fcc Rh(111) roughened by a two-layer-high mound of about one monolayer of its own atoms (100 Å² surface cell) was studied in PBEsol + Boltzmann transport (remark: the same calculation in r2SCAN missed its lab check), where its complement of the specularity parameter, 1 - p (0 for specular scattering) equals 0.939 and its (ρ_film − ρ_0)·t/2 for a thick film with two identical surfaces equals 4.90 μΩ cm nm.
The reaction SiH3CH3(g) → SiH2CH3* + H* (dissociative adsorption) at the two atoms of one dimer (bare Si and bare Si) on otherwise Cl-passivated Si(001)-2×1 surface (2.36 nm² cell) was studied in transition-state theory on rev-vdW-DF2//r2SCAN+rVV10 (remark: r2SCAN+rVV10 missed its lab check on barriers), where its log10 of the rate constant in s⁻¹ from the adsorbed state at 800 °C equals 11.1 and its log10 of the rate constant in s⁻¹ from the adsorbed state at 1000 °C equals 11.3.
Li3Pd [Fm-3m] (r2SCAN structure) was studied in LAK + Boltzmann transport with a constant mean free path (remark: not checked against measurements), where its Δρ_⊥/ρ_0 (orbital, averaged over three axes, Bλ = 100 T·nm) equals 1.4 %, its Δρ_⊥/ρ_0 (orbital, averaged over three axes, Bλ = 1000 T·nm) equals 23 %, its orbital magnetoresistance with field parallel to current (average of three axes, B times mean free path = 100 T nm) equals 0.32 % and its orbital magnetoresistance with field parallel to current (average of three axes, B times mean free path = 1000 T nm) equals 4.6 %.
An In atom (with a share of the trapped electrons; neighbours O at 2.07, 2.15, 2.19 and 2.30 Å; nearest metal In at 2.96 Å; 1.95 Å from the defect) at an O vacancy (charge 0; the missing O was bonded to 3 In; nearest metals In at 1.9 Å, In at 2.0 Å, In at 3.0 Å, Zn at 3.3 Å and In at 3.6 Å) in low-density amorphous InGaZnO4 (4.75 g/cm³) was studied in LAK ΔSCF on r2SCAN geometries (remark: not checked against measurements; a learned potential made the glass), where its In 3d BE shift vs. mean In BE of the defect-free film equals -0.67 eV.
Within ωB97X-D3(BJ), gaseous Ta(OH)3⁻ (doublet, anion of: trihydroxotantalum) (remark: the ion is at best metastable) is found to have a ZPVE of 0.985 eV, a lowest harmonic frequency of 65 cm⁻¹ and a harmonic wavenumber of the highest-frequency mode of 3760 cm⁻¹.
Within r2SCAN with HSE06 band edges, interstitial Cl in ferroelectric LiTaO3 [R3c] (with the pure elements as reservoirs) (remark: a lower state may be missing; not checked against measurements) is found to have a defect formation energy E^f for a mid-gap Fermi level of 4.14 eV and a thermodynamically stable charge state at E_F = E_VBM + E_g/2 of -1 e.
Within HSE06 (relaxed in HSE06), interstitial H in non-crystalline In-Ga oxide of metal ratio In:Ga = 1:1 (180-atom sample no. 3, Fermi level at the conduction band minimum, against ½H2) (remark: a learned potential made the glass; not checked against measurements) is found to have an E_form (q = +1, most stable site) of -1.07 eV and an energy of formation at the most favourable site (charge -1, only the hydride included at -1) of 1.01 eV.
Chromium substituting for gallium in cubic GaSb was studied in DD-RSH-CAM (remark: an unsure finite-size correction; spin-orbit coupling matters here, and is left out; may be too deep; less sure for a partly filled d or f shell; this method missed its lab check), where its acceptor ionization energy (−/0) equals 0.22 eV and its acceptor level (−/0) below E_c equals 0.79 eV.
Within scalar-relativistic MP2, an isolated neutral Na–Ga atom pair (lowest electronic state found, relative to the separate atoms) (remark: not checked against measurements) is found to have an interaction energy at a separation of 0.45 Å of 927.7 eV, an interaction energy at a separation of 0.5 Å of 683.3 eV, an interaction energy at a separation of 0.6 Å of 396.6 eV, an interaction energy at a separation of 0.7 Å of 243.8 eV, an interaction energy at a separation of 0.8 Å of 147.3 eV and an interaction energy at a separation of 0.9 Å of 88.88 eV.
Within detailed balance with unit sticking on RPBE//rev-vdW-DF2, atomic I on the mixed Al/Rh-terminated RhAl(110) surface (remark: the same calculation in rev-vdW-DF2 missed its lab check on binding energies) is found to have a desorption rate constant at 200 °C, log10(k/s⁻¹) of -12.6, a desorption rate constant at 300 °C, log10(k/s⁻¹) of -8.0 and a desorption rate constant at 400 °C, log10(k/s⁻¹) of -4.7.
Within DFT (r2SCAN), tungsten on the aluminum sublattice at the γ_us configuration for (111) slip by 1/6[11-2] in Al [Fm-3m] (remark: not checked against measurements; the reference site may not be converged) is found to have a ΔE_seg (site adjacent to the fault plane, nearest position, negative = segregation favored) of 0.118 eV, an E_seg at the most stable site near the fault, negative for binding of -0.020 eV and a Δγ per 1% of sites (dilute random solution estimate) of 6.5 mJ/m².
the reaction NH2NH* → NH2* + NH* on N/Ti-terminated TiN(100) was studied in rev-vdW-DF2, where its TS bond distance of the cleaving N–N bond equals 1.97 angstrom, its TS imaginary mode frequency with a frozen slab (absolute value) equals 543 cm⁻¹, its net adsorbate charge at the transition state from Bader analysis equals -0.83 e and its zero-point energy contribution to the forward activation barrier equals -0.12 eV.
Within optB88-vdW//rev-vdW-DF2, an overlayer of NO on Al-terminated Al3Ti(110) (1.4 nm² cell) (remark: not checked against measurements; the surface itself rearranges; at best metastable in rev-vdW-DF2) is found to have an average chemisorption or physisorption energy per adsorbate at 2.9 per nm², negative if bound of -3.16 eV and an average chemisorption or physisorption energy per adsorbate at 5.7 per nm², negative if bound of -2.86 eV.
Aluminum substituting for gallium paired with the hydrogen interstitial in wurtzite GaN (charge +1) was studied in DFT (r2SCAN) (remark: such values missed their lab check, which had only other elements), where its initial-state Ga 2p core-level binding-energy shift relative to the perfect crystal, averaged over 2 atoms 2.6 Å from the defect center equals 0.43 eV, its Ga 2p E_B(defective) − E_B(pristine) in the initial-state picture for an atom 2.8 Å from the defect centre equals 1.30 eV, its initial-state Ga 2p core-level binding-energy shift relative to the perfect crystal, averaged over 4 atoms 4.0 Å from the defect center equals 0.26 eV, its Ga 2p E_B(defective) − E_B(pristine) in the initial-state picture for an atom 4.7 Å from the defect centre equals 0.53 eV and its Ga 2p E_B(defective) − E_B(pristine) in the initial-state picture for an atom 5.3 Å from the defect centre equals 0.53 eV.
Within r2SCAN+rVV10//rev-vdW-DF2, the CH3N(CH2)NH2 adsorbate on Cu(111) (remark: the same calculation in rev-vdW-DF2 missed its lab check) is found to have a formation energy relative to CH4(g), NH3(g) and H2(g) of 3.34 eV.
Within r2SCAN+rVV10, the reaction MoCl5 → MoCl4* + Cl* at a full inhibitor layer of pyrrole (bound by pyrrole → C4H4N* + ½ H2; 4.7 per nm²), less one molecule per cell, on bare W(110) surface (1.48 nm² cell) (remark: not checked against measurements) is found to have a reaction energy before product desorption, relative to the separated reactants of -2.51 eV.